{"compound": "antiparallel bilayer of MoSe2 on WSe2 midway between AbA BaB and AbA CbC stacking", "system": "first letter is the lowest site, anion sites in capitals, strained into a common cell, applied E⊥ = D/ε_0, positive toward the top layer, atoms fixed", "method": "DFT (LDA)", "remark": "not checked against measurements", "energy relative to AbA BaB stacking at -2 V/nm [meV per unit cell]": 32.88, "energy relative to AbA BaB stacking at -1 V/nm [meV per unit cell]": 32.88, "energy relative to AbA BaB stacking at -0.4 V/nm [meV per unit cell]": 32.87, "energy relative to AbA BaB stacking at 0 V/nm [meV per unit cell]": 32.86, "energy relative to AbA BaB stacking at 0.4 V/nm [meV per unit cell]": 32.84, "energy relative to AbA BaB stacking at 1 V/nm [meV per unit cell]": 32.81}